Q: What does r2SCAN give for CaB₂C₆ (space group Cmmm)?
A: The formation enthalpy is -0.22 eV atom⁻¹.

Task: estimate the r2SCAN result for ThRhCd₂(112) surface (space group Cmcm).
Answer: E_vac − EF 3.74 eV

Q: What does RPBE against the same mixture relaxed again give for ZnAlPS (space group R3m) (compare: mixture)?
A: The RPBE energy relative to the mixture of competing phases is -8 meV per atom.

Task: estimate the phonons alone in PBEsol, at 300 K result for ScTi₂N₃ (space group C2/m).
Answer: electron mean free path λ (300 K) 5.4 nm